{"compound": "anatase TiO2", "space_group": "I41/amd", "system": "Al on Ti's site next to F on O's site, charge +1, spin 1/2, about C1 symmetry, nucleus: O with 3 Ti at 1.91 to 2.00 Å, 2.71 Å from the atom with the most spin", "method": "HSE06", "remark": "a lower, rearranged state exists", "¹⁷O A_iso [MHz]": -9.02, "axial component of the ¹⁷O hyperfine tensor, (A∥ − A_iso)/2 [MHz]": -6.89, "¹⁷O CQ [MHz]": -1.18, "quadrupole asymmetry parameter": 0.81, "local spin population from Voronoi analysis [electrons]": 0.039, "local s-channel spin population (PAW-sphere projection) [electrons]": 0.001}
{"compound": "HfZrO4", "space_group": "Pc", "system": "Si on Hf's site next to Ta on Hf's site, polar orthorhombic phase, Hf and Zr in alternate (001) planes, charge 0, spin 1/2, about C1 symmetry, nucleus: O with 1 Ta at 2.06 Å, 1 Hf at 2.12 Å and 1 Zr at 2.13 Å, 2.06 Å from the atom with the most spin", "method": "r²SCAN on HSE06 geometries", "remark": "this charge is never the stable one; in a test radical the isotropic part was over 25% off the all-electron value", "¹⁷O A_iso [MHz]": 0.23, "axial component of the ¹⁷O hyperfine tensor, (A∥ − A_iso)/2 [MHz]": -2.52}